Calculations on a (100) slab of Ti-Ni compound Ti2Ni (Fd-3m, cubic) (terminated by a half layer of Ti over 2 Ni) with DFT-r2SCAN yield an outward displacement of the outermost Ti atoms relative to the slab centre of -0.08 Å.
With DFT-HSE06, we obtain for Nb on Zr's site next to Sr on Zr's site in monoclinic ZrO2 (P21/c) a (2-/-) level relative to the valence band maximum of 4.21 eV, a (2-/-) level's depth below the conduction band minimum of 0.99 eV, a (3-/2-) level relative to the valence band maximum of 4.84 eV and a (3-/2-) level's depth below the conduction band minimum of 0.37 eV.